Simulation summary

At the r2SCAN meta-GGA level, CClLa2 (space group R-3m) shows a La 5d orbital occupancy per atom of 2.0, an occupied La 5d band center relative to the Fermi level of -2.42 eV, a La 4f orbital occupancy per atom of 0.2, an occupied La 4f band center relative to the Fermi level of -2.21 eV, a C 2p orbital occupancy per atom of 3.1 and an occupied C 2p band center relative to the Fermi level of -1.66 eV. According to r2SCAN meta-GGA, AsBrF3Rb (space group P-1) has a Br 4p orbital occupancy per atom of 5.6, a Br 4p-band center vs. VBM (occupied states) of -0.59 eV, a F 2p orbital occupancy per atom of 5.6 and a F 2p-band center vs. VBM (occupied states) of -4.64 eV. According to r2SCAN+rVV10, C23H22O5 (space group P1) has a C 2p orbital occupancy per atom of 2.8, a C 2p-band center vs. VBM (occupied states) of -4.89 eV, a H 1s orbital occupancy per atom of 0.7, a H 1s-band center vs. VBM (occupied states) of -5.35 eV, an O 2p orbital occupancy per atom of 4.5 and an O 2p-band center vs. VBM (occupied states) of -4.04 eV. At the r2SCAN meta-GGA level, Rb3SrMg2F9 (space group P-3m1) shows a Rb 4p orbital occupancy per atom of 6.0, a Rb 4p-band center vs. VBM (occupied states) of -6.90 eV, a F 2p orbital occupancy per atom of 5.8 and a F 2p-band center vs. VBM (occupied states) of -0.92 eV. At the r2SCAN meta-GGA level, La2Ir3AgSn4 (space group P-4m2) shows an Ag 4d orbital occupancy per atom of 9.7, an occupied Ag 4d band center relative to the Fermi level of -5.49 eV, a Sn 5s orbital occupancy per atom of 1.4, an occupied Sn 5s band center relative to the Fermi level of -7.93 eV, a Sn 5p orbital occupancy per atom of 2.7 and an occupied Sn 5p band center relative to the Fermi level of -3.23 eV. According to r2SCAN+U, F2FeLi2O8P2V (space group P-1) has an O 2p orbital occupancy per atom of 5.1, an O 2p-band center vs. VBM (occupied states) of -4.17 eV, a F 2p orbital occupancy per atom of 5.7 and a F 2p-band center vs. VBM (occupied states) of -5.31 eV. At the r2SCAN meta-GGA level, GaIr2Ti8 (space group C2/m) shows a Ti 3d orbital occupancy per atom of 2.9, an occupied Ti 3d band center relative to the Fermi level of -1.61 eV, an Ir 5d orbital occupancy per atom of 7.9, an occupied Ir 5d band center relative to the Fermi level of -3.68 eV, a Ga 4s orbital occupancy per atom of 1.2 and an occupied Ga 4s band center relative to the Fermi level of -7.08 eV. At the r2SCAN meta-GGA level, CuLa3O6 (space group P2/m) shows a La 5d orbital occupancy per atom of 1.2, a La 5d-band center vs. VBM (occupied states) of -2.17 eV, a La 4f orbital occupancy per atom of 0.2, a La 4f-band center vs. VBM (occupied states) of -1.20 eV, a Cu 3d orbital occupancy per atom of 9.0 and a Cu 3d-band center vs. VBM (occupied states) of -3.01 eV. At the r2SCAN meta-GGA level, CoIr2La8Ru (space group P2/m) shows a Ru 4d orbital occupancy per atom of 7.4, an occupied Ru 4d band center relative to the Fermi level of -2.04 eV, an Ir 5d orbital occupancy per atom of 8.0 and an occupied Ir 5d band center relative to the Fermi level of -2.95 eV. At the r2SCAN+rVV10 level, C16H16Cl4N2O6U (space group P-1) shows a Cl 3p orbital occupancy per atom of 5.5 and a Cl 3p-band center vs. VBM (occupied states) of -0.95 eV. According to r2SCAN meta-GGA, AsPt2Te (space group P-6m2) has a Te 5s orbital occupancy per atom of 1.8, an occupied Te 5s band center relative to the Fermi level of -12.42 eV, a Te 5p orbital occupancy per atom of 4.0 and an occupied Te 5p band center relative to the Fermi level of -4.77 eV. At the r2SCAN+U level, O14P4V3Zn (space group P21/c) shows a Zn 3d orbital occupancy per atom of 10, a Zn 3d-band center vs. VBM (occupied states) of -7.65 eV, a V 3d orbital occupancy per atom of 3.5, a V 3d-band center vs. VBM (occupied states) of -1.05 eV, a P 3p orbital occupancy per atom of 1.0 and a P 3p-band center vs. VBM (occupied states) of -8.08 eV. According to r2SCAN meta-GGA, AlCu2LaMg (space group I-4m2) has a La 5d orbital occupancy per atom of 2.4, an occupied La 5d band center relative to the Fermi level of -2.00 eV, a La 4f orbital occupancy per atom of 0.2, an occupied La 4f band center relative to the Fermi level of -1.52 eV, a Cu 3d orbital occupancy per atom of 9.7 and an occupied Cu 3d band center relative to the Fermi level of -3.22 eV. According to r2SCAN+rVV10, Cs2I6InSc (space group Fm-3m) has an I 5p orbital occupancy per atom of 5.4 and an I 5p-band center vs. VBM (occupied states) of -2.22 eV. At the r2SCAN+rVV10 level, CrScTe4 (space group Imma) shows a Sc 3d orbital occupancy per atom of 1.8, a Cr 3d orbital occupancy per atom of 4.9, an occupied Cr 3d band center relative to the Fermi level of -1.75 eV, a Te 5s orbital occupancy per atom of 1.8, an occupied Te 5s band center relative to the Fermi level of -10.65 eV and a Te 5p orbital occupancy per atom of 4.4. According to r2SCAN meta-GGA, Au3BaGe (space group P4/nmm) has a Ge 4p orbital occupancy per atom of 3.4 and an occupied Ge 4p band center relative to the Fermi level of -3.67 eV. According to r2SCAN meta-GGA, LaAg4Zn (space group F-43m) has a La 5d orbital occupancy per atom of 2.6, an occupied La 5d band center relative to the Fermi level of -2.43 eV, a La 4f orbital occupancy per atom of 0.2, an occupied La 4f band center relative to the Fermi level of -1.88 eV, an Ag 4d orbital occupancy per atom of 9.8 and an occupied Ag 4d band center relative to the Fermi level of -5.04 eV. At the r2SCAN+rVV10 level, H2O (space group C2221) shows a H 1s orbital occupancy per atom of 0.4, a H 1s-band center vs. VBM (occupied states) of -6.20 eV, an O 2p orbital occupancy per atom of 5.0 and an O 2p-band center vs. VBM (occupied states) of -2.98 eV. According to r2SCAN meta-GGA, PtRh3Zr4 (space group Pm) has a Zr 4d orbital occupancy per atom of 2.9, an occupied Zr 4d band center relative to the Fermi level of -2.67 eV, a Rh 4d orbital occupancy per atom of 8.3, an occupied Rh 4d band center relative to the Fermi level of -2.99 eV, a Pt 5d orbital occupancy per atom of 8.9 and an occupied Pt 5d band center relative to the Fermi level of -4.27 eV. At the r2SCAN meta-GGA level, Au3Pd7Zn2 (space group Fmmm) shows a Pd 4d orbital occupancy per atom of 9.4, an occupied Pd 4d band center relative to the Fermi level of -2.31 eV, an Au 5d orbital occupancy per atom of 9.7, an occupied Au 5d band center relative to the Fermi level of -4.22 eV, a Zn 3d orbital occupancy per atom of 10 and an occupied Zn 3d band center relative to the Fermi level of -7.08 eV. According to r2SCAN meta-GGA, Al2CaZn2 (space group P4/nmm) has a Zn 3d orbital occupancy per atom of 9.9, an occupied Zn 3d band center relative to the Fermi level of -7.57 eV, an Al 3p orbital occupancy per atom of 3.1 and an occupied Al 3p band center relative to the Fermi level of -2.63 eV. According to r2SCAN meta-GGA, CrGaNiRu (space group F-43m) has a Cr 3d orbital occupancy per atom of 5.0, an occupied Cr 3d band center relative to the Fermi level of -2.22 eV, a Ni 3d orbital occupancy per atom of 8.8, an occupied Ni 3d band center relative to the Fermi level of -2.48 eV, a Ru 4d orbital occupancy per atom of 7.5 and an occupied Ru 4d band center relative to the Fermi level of -2.83 eV. At the r2SCAN+rVV10 level, C8H12CaN2O8 (space group P21/c) shows a H 1s orbital occupancy per atom of 0.5 and a H 1s-band center vs. VBM (occupied states) of -5.53 eV. According to r2SCAN meta-GGA, CrMo3Rh4 (space group I4/mmm) has a Mo 4d orbital occupancy per atom of 5.1, an occupied Mo 4d band center relative to the Fermi level of -2.86 eV, a Cr 3d orbital occupancy per atom of 5.0, an occupied Cr 3d band center relative to the Fermi level of -2.09 eV, a Rh 4d orbital occupancy per atom of 8.2 and an occupied Rh 4d band center relative to the Fermi level of -3.22 eV. At the r2SCAN meta-GGA level, Mg2Ir3Ge2 (space group R-3m) shows an Ir 5d orbital occupancy per atom of 8.3, an occupied Ir 5d band center relative to the Fermi level of -2.88 eV, a Ge 4s orbital occupancy per atom of 1.5, an occupied Ge 4s band center relative to the Fermi level of -9.68 eV, a Ge 4p orbital occupancy per atom of 3.0 and an occupied Ge 4p band center relative to the Fermi level of -4.42 eV. At the r2SCAN meta-GGA level, AgF6K2Na (space group Fm-3m) shows a K 3p orbital occupancy per atom of 6.0, a K 3p-band center vs. VBM (occupied states) of -10.95 eV, an Ag 4d orbital occupancy per atom of 8.9, an Ag 4d-band center vs. VBM (occupied states) of -3.69 eV, a F 2p orbital occupancy per atom of 5.7 and a F 2p-band center vs. VBM (occupied states) of -2.33 eV. According to r2SCAN+U, Co8O2(AsO6)(AsO4)2 (space group C2/m) has an O 2p orbital occupancy per atom of 5.1 and an O 2p-band center vs. VBM (occupied states) of -3.90 eV. According to r2SCAN meta-GGA, Cu6TaNbS8 (space group P-4m2) has a Cu 3d orbital occupancy per atom of 9.7, a Cu 3d-band center vs. VBM (occupied states) of -2.09 eV, a Ta 5d orbital occupancy per atom of 4.0, a Nb 4d orbital occupancy per atom of 4.2, a S 3p orbital occupancy per atom of 4.6 and a S 3p-band center vs. VBM (occupied states) of -3.53 eV. At the r2SCAN meta-GGA level, AlMnS7Y3 (space group P63) shows an Y 4d orbital occupancy per atom of 1.7, a Mn 3d orbital occupancy per atom of 5.3, a Mn 3d-band center vs. VBM (occupied states) of -2.72 eV, an Al 3p orbital occupancy per atom of 1.6, a S 3p orbital occupancy per atom of 4.8 and a S 3p-band center vs. VBM (occupied states) of -2.87 eV. At the r2SCAN meta-GGA level, NaCl3 (space group Pnma) shows a Cl 3p orbital occupancy per atom of 5.3 and a Cl 3p-band center vs. VBM (occupied states) of -1.69 eV. According to r2SCAN meta-GGA, HfZr5Ru6 (space group Immm) has a Hf 5d orbital occupancy per atom of 2.8, an occupied Hf 5d band center relative to the Fermi level of -3.01 eV, a Zr 4d orbital occupancy per atom of 2.9, an occupied Zr 4d band center relative to the Fermi level of -3.00 eV, a Ru 4d orbital occupancy per atom of 7.4 and an occupied Ru 4d band center relative to the Fermi level of -2.84 eV. According to r2SCAN meta-GGA, O12SnTaV3 (space group R3c) has a V 3d orbital occupancy per atom of 2.9, a V 3d-band center vs. VBM (occupied states) of -3.16 eV, an O 2p orbital occupancy per atom of 4.8 and an O 2p-band center vs. VBM (occupied states) of -2.14 eV.